Computed values

amorphous In-Ga-Zn oxide (In:Ga:Zn = 5:1:6), O atom (bonded to 2 In and 2 Zn; 3.30 Å from the defect) at an O vacancy (charge 0; the missing O was bonded to 2 In and 2 Zn; nearest metals In at 1.6 Å, In at 1.9 Å, Zn at 2.3 Å, Zn at 2.7 Å and Zn at 2.9 Å) / r2SCAN meta-GGA (remark: not checked against measurements; a learned potential made the glass; with the core hole its sign may differ) / initial-state O 1s binding-energy shift (relative to its element's mean in the defect-free film): -0.17 eV / initial-state O 1s binding-energy shift (relative to the same atom without the defect): -0.19 eV
NH3(a) → NH2(a) + H(a) on the Mo(321) surface with a preadsorbed bromine density of 7.2 atoms/nm², periodic surface cell of 1.11 square nanometres / r2SCAN+rVV10//rev-vdW-DF2 (remark: the same calculation in rev-vdW-DF2 missed its lab check on clean surfaces' barriers; any barrier to entering the layer is left out) / energy of the transition state relative to the gas-phase reactant: -0.30 eV